First-principles data

clean Ge(001)-2×1, reaction SiH2Cl2(g) → SiHCl2* + H* (dissociative adsorption; SiHCl2 goes to the Ge atom and H to the Si atom) at the two atoms of one dimer (bare Ge and bare Si), 2.56 nm² cell by transition-state theory on HSE06-D3(BJ)//r²SCAN+rVV10 (remark: r2SCAN+rVV10 missed its lab check on barriers) => log₁₀ of the rate of crossing the barrier from the gas, per free site, in s⁻¹, at p = 1 Torr and T = 300 °C 2.2, log₁₀ of the rate of crossing the barrier from the gas, per free site, in s⁻¹, at p = 1 Torr and T = 400 °C 2.2, log₁₀ of the rate of crossing the barrier from the gas, per free site, in s⁻¹, at p = 1 Torr and T = 500 °C 2.1, log10(k/s⁻¹) from the adsorbed state at 300 °C 7.6, log10(k/s⁻¹) from the adsorbed state at 400 °C 8.3, log10(k/s⁻¹) from the adsorbed state at 500 °C 8.8
silicon (100) surface in the 2×1 reconstruction with one hydrogen atom at each end of every dimer, etch step (*Si)2(*SiH)SiF + HF(g) → (*Si)2SiF2 + *SiH2 (HF breaking the Si-Si dimer bond; biaxially strained by +2%), 1.23 nm² supercell by transition-state theory on HSE06-D3(BJ)//r²SCAN+rVV10 with a ωB97M-V cluster correction (remark: r2SCAN+rVV10 missed its lab check on barriers) => base-10 logarithm of the reaction rate in s⁻¹ per unoccupied site, starting from the gaseous reactant at 1 Torr and 25 °C -16.8, base-10 logarithm of the reaction rate in s⁻¹ per unoccupied site, starting from the gaseous reactant at 1 Torr and 250 °C -8.2, base-10 logarithm of the reaction rate in s⁻¹ per unoccupied site, starting from the gaseous reactant at 1 Torr and 600 °C -3.6, log10(k/s⁻¹) for barrier crossing from the adsorbed state at 25 °C -12.4, log10(k/s⁻¹) for barrier crossing from the adsorbed state at 250 °C -1.7, log10(k/s⁻¹) for barrier crossing from the adsorbed state at 600 °C 3.9
α-cristobalite SiO2(101) with 4.9 Q3 silanols (single Si-OH) per nm², reaction O-H* + ZrCl4 → O-ZrCl3* + HCl (first ligand exchange), surface cell area 1.63 nm² by transition-state theory on RPBE//r²SCAN+rVV10 (remark: r2SCAN+rVV10 missed its lab check on barriers; a lower path may exist; the saddle may be that of another motion) => log₁₀ of the rate of crossing the barrier from the gas, per free site, in s⁻¹, at p = 1 Torr and T = 300 °C -4.5, log₁₀ of the rate of crossing the barrier from the gas, per free site, in s⁻¹, at p = 1 Torr and T = 400 °C -3.6